Simulation summary

Q: What does PBE+D3(BJ) give for AlB$_{5}$P$_{6}$ (Amm2, No. 38) (at a pressure of 3 GPa)?
A: The electronic DOS in a window of about ±0.4 eV centered on the Fermi energy is 0.092 states/eV per atom.

Q: What does MS2 give for Ge3As4 (P63/m) (remark: doubtful)?
A: The electronic DOS in a window of about ±0.4 eV centered on the Fermi energy is 0.229 states/eV per atom.